Calculated properties

## MgCuGaSe3 (magnesium copper gallium selenide) [Cm]
HSE06 results
calculated smallest direct gap: 1.351 eV

## Ti-Au-Ag compound Ti4AuAg [Cmmm]
r2SCAN+rVV10 results
calculated band gap: 0.0 eV

## Co-Pt-Ni compound Co2PtNi [I4/mmm], -2% biaxial strain in the (100) plane
r²SCAN results
lattice constant c: 7.314 Å
density: 12.90 g/cm³
mean distance to the nearest neighbour: 2.533 Å
shortest distance from Ni to its first shell of neighbours: 2.528 Å
longest distance from Ni to its first shell of neighbours: 2.616 Å
strain normal to the (100) plane: 3.418 %

## K2Cd2F4BrCl [I4mm]
SevenNet-0 (machine-learned potential) results
volume: 24 Å³ per atom

## Sr4O2IBr3 [Cm]
WC results
energy of mixing from Sr2OI2 and Sr2OBr2 in the Ibam structure: 7.848 meV/atom

## Sn2Si [P-3m1]
r²SCAN results
density of states within about 0.2 eV of the Fermi level: 0.120 states/eV per atom

## Mg-Sc-Co-Ni compound Mg4Sc4CoNi [Cmmm]
PBEsol results
volume: 20 Å³ per atom

## Rb2TlI3 (rubidium thallium iodide) [Immm]
TASK results
remark: doubtful
mean electron mass: 0.53 electron masses